| Crystal | Space group | System | Theory | Remark | Result |
|---|---|---|---|---|---|
| Cd2GeI6 | No. 164 | - | r2SCAN+D4 | - | average volume per atom 37 Å³/atom |
| La4Gd12Al16O47 | No. 6 | - | DFT-r2SCAN | - | shear modulus 120 GPa; Young modulus 299 GPa |
| Si15C12N4 | No. 217 | (211) surface plane | DFT-r2SCAN | may be polar | specific surface energy 3.6 J/m² |
| YBi3O6 | No. 121 | - | DFT-r2SCAN | - | heat of formation -1.9 eV per atom |
| Cd3S2Cl2 | No. 166 | - | G₀W₀@r2SCAN | - | theoretical G₀W₀ quasiparticle band gap 2.67 eV |
| Ag13In7Ga7IO28 | P3 | - | r2SCANh | - | theoretical band gap Eg 1.5 eV |
| Hf2W3Ru | No. 166 | - | DFT-r2SCAN | - | compression modulus 235 GPa |
| omeiite (OsAs2) | No. 58 | - | DFT-r2SCAN | - | heat of formation -0.3 eV per atom |
| Zn3Re4Si5O6N10 | No. 160 | spin polarization neglected | DFT-r2SCAN | - | shear modulus 152 GPa; Young modulus 386 GPa |
| Sr3GeI2 | No. 12 | (001) surface plane, slab: large | the study of adsorption in HSE06 (starting from r2SCAN+rVV10's structures) | - | HSE06 adsorption energy of CO -0.47 eV |
| NdCu3Ni4O12 | No. 71 | - | DFT-r2SCAN | 4f moments left out | magnetization M 0.1 μB/atom |
| alpha-BaZr(PO4)2 | - | - | DFT-r2SCAN | - | theoretical density 3.85 g/cm³; formation energy with respect to competing phases -13 meV per atom; cohesive energy of the solid 6.18 eV per atom |